Calculated properties

We ran PBEsol on the (100) surface of CaZn2GaAl (I-4m2) (8.1 Å film) (remark: doubtful) and found that its electronic density of states near the Fermi level (within about 0.2 eV) is 0.419 states/eV per atom.
We ran r2SCAN on the (001) surface plane of Co3PdNi (No. 63) (4.0 Å film) and found that its electronic density of states near the Fermi level (within about 0.2 eV) is 0.715 states/eV per atom, its spin polarisation of the electronic states near the Fermi level is -60.53 % and its largest local spin magnetic moment μ_spin is 2.129 μ_B.
When the (100) surface plane of Cu8In (No. 139) (3.9 Å film) is calculated with BEEF-vdW, the electronic density of states near the Fermi level (within about 0.2 eV) is 0.346 states/eV per atom.
When a (110) film of MoPtPd (about 11 Å thick (on the ordered crystal's own axes), with Ni for the outermost Pd) is calculated with HSE06, the electronic density of states near the Fermi level (within about 0.2 eV) is 0.596 states/eV per atom.
We ran r2SCAN on BaLa2Co (No. 166) and found that its electronic density of states near the Fermi level (within about 0.2 eV) is 0.874 states/eV per atom and its average band velocity magnitude at EF is 3.284 10⁵ m/s.
When ScNi (Pm-3m) is calculated with PBEsol, the electronic density of states near the Fermi level (within about 0.2 eV) is 0.657 states/eV per atom and the average band velocity magnitude at EF is 5.994 10⁵ m/s.
When Zr2O (P42/mnm) is calculated with LDA, the electronic density of states near the Fermi level (within about 0.2 eV) is 0.528 states/eV per atom.
When the (100) surface of YZrAs (P4/nmm) (4.1 Å film) is calculated with AM05, the electronic density of states near the Fermi level (within about 0.2 eV) is 1.629 states/eV per atom.
We ran HISS on Hf2TiMoN2 (No. 38) and found that its electronic density of states near the Fermi level (within about 0.2 eV) is 0.306 states/eV per atom.
We ran r2SCAN+SOC on the (100) surface plane of YTe2 (No. 129) (15.3 Å film) (remark: doubtful) and found that its electronic density of states near the Fermi level (within about 0.2 eV) is 0.290 states/eV per atom.
When HfSnSSe3 (No. 6) is calculated with LDA, the electronic density of states near the Fermi level (within about 0.2 eV) is 0.249 states/eV per atom.
We ran r2SCAN+D3(BJ) on the (010) surface plane of Au5Ag (No. 65) (12.4 Å film) and found that its electronic density of states near the Fermi level (within about 0.2 eV) is 0.271 states/eV per atom.
When the (100) surface plane of Ag4In5 (No. 12) (15.0 Å film) is calculated with v2-sregTM (remark: doubtful), the electronic density of states near the Fermi level (within about 0.2 eV) is 0.354 states/eV per atom.
When the (110) surface plane of Ca2La3Ir2 (No. 12) (3.7 Å film) is calculated with TASK, the electronic density of states near the Fermi level (within about 0.2 eV) is 0.744 states/eV per atom.
When the (110) surface plane of Nb2WCrC2 (No. 99) (4.4 Å film) is calculated with r2SCAN (remark: doubtful), the electronic density of states near the Fermi level (within about 0.2 eV) is 0.598 states/eV per atom.
When the (010) surface plane of Ca2AuGe2 (No. 12) (6.6 Å film) is calculated with r2SCAN+SOC, the electronic density of states near the Fermi level (within about 0.2 eV) is 0.538 states/eV per atom.
When MgLaAgIn (F-43m) is calculated with PBEsol, the electronic density of states near the Fermi level (within about 0.2 eV) is 0.440 states/eV per atom, the average band velocity magnitude at EF is 6.368 10⁵ m/s, the VRH shear modulus G is 20.63 GPa, the VRH-averaged elastic modulus E is 55.55 GPa, the elastic stiffness constant C11 is 79.84 GPa and the elastic stiffness constant C12 is 50.32 GPa.
When the (110) surface plane of Hf4TiN5 (No. 87) (14.9 Å film) is calculated with HSE06, the electronic density of states near the Fermi level (within about 0.2 eV) is 0.324 states/eV per atom.
When the (100) surface plane of Ti3In (No. 59) (11.8 Å film) is calculated with r2SCAN, the electronic density of states near the Fermi level (within about 0.2 eV) is 1.080 states/eV per atom.
When the (001) surface plane of BaNiGe (No. 64) (7.7 Å film) is calculated with r2SCAN+rVV10, the electronic density of states near the Fermi level (within about 0.2 eV) is 0.733 states/eV per atom.
When TiSi (No. 63) is calculated with r2SCAN, the electronic density of states near the Fermi level (within about 0.2 eV) is 0.353 states/eV per atom and the average band velocity magnitude at EF is 3.419 10⁵ m/s.
When Ba2IrPdIn4 (No. 38) is calculated with LDA, the electronic density of states near the Fermi level (within about 0.2 eV) is 0.469 states/eV per atom.
We ran PBEsol on Ta3AsP2 (No. 187) and found that its electronic density of states near the Fermi level (within about 0.2 eV) is 0.155 states/eV per atom, its VRH shear modulus G is 127.6 GPa, its VRH-averaged elastic modulus E is 317.3 GPa, its elastic stiffness constant C11 is 294.3 GPa, its elastic stiffness constant C12 is 118.9 GPa and its elastic stiffness constant C13 is 163.5 GPa.
When Y2Pt4InGa (No. 164) is calculated with PBEsol, the electronic density of states near the Fermi level (within about 0.2 eV) is 0.508 states/eV per atom.
When the (0001) surface plane of Ta (No. 194) (9.3 Å film) is calculated with PBEsol, the electronic density of states near the Fermi level (within about 0.2 eV) is 1.277 states/eV per atom.
We ran r2SCAN on the (001) surface plane of CuPSe (No. 62) (5.4 Å film) (remark: doubtful) and found that its electronic density of states near the Fermi level (within about 0.2 eV) is 0.370 states/eV per atom.
When NbV5W4 (No. 123) is calculated with r2SCAN+SOC, the electronic density of states near the Fermi level (within about 0.2 eV) is 1.010 states/eV per atom.
When La2AuZnSi2 (P-6m2) is calculated with HSEsol, the electronic density of states near the Fermi level (within about 0.2 eV) is 0.654 states/eV per atom.
We ran PBEsol on the (10-10) surface plane of Mg3RuPd2Sn3 (No. 189) (19.7 Å film) (remark: doubtful) and found that its electronic density of states near the Fermi level (within about 0.2 eV) is 0.488 states/eV per atom.
When the (11-20) surface of ZrNiAuAl (P-3m1) (10.6 Å film) is calculated with HSE06, the electronic density of states near the Fermi level (within about 0.2 eV) is 0.404 states/eV per atom.
We ran PBEsol on the (10-10) surface plane of BaMgAu (No. 189) (7.0 Å film) and found that its electronic density of states near the Fermi level (within about 0.2 eV) is 0.688 states/eV per atom.
When a (10-10) film of La3RhNi2Sn3 (about 13 Å thick (on the ordered crystal's own axes), with Y for the outermost La) is calculated with optB88-vdW, the electronic density of states near the Fermi level (within about 0.2 eV) is 0.582 states/eV per atom.